First-principles data

amorphous InGaZnO4 (cooled at 270 K/ps), In atom (neighbours O at 2.08, 2.15, 2.18 and 2.38 Å; nearest metal Ga at 2.99 Å; 1.13 Å from the defect) with the most spin in its sphere at an O vacancy (charge +1; the missing O was bonded to 2 In and 1 Ga; nearest metals In at 1.1 Å, In at 2.4 Å, Ga at 2.9 Å, Ga at 3.3 Å and Zn at 3.7 Å) / DFT (r2SCAN) (remark: not checked against measurements; a learned potential made the glass; the structure isn't a minimum in HSE06; this method's Ga and In couplings were 30 to 70% too small in two measured radicals; the isotropic part lacks core polarization; this form is never the stable one in HSE06) / isotropic ¹¹⁵In hyperfine coupling 3143 MHz / principal ¹¹⁵In hyperfine value (smallest in size) 3084 MHz / principal ¹¹⁵In hyperfine value (middle in size) 3086 MHz / principal ¹¹⁵In hyperfine value (largest in size) 3261 MHz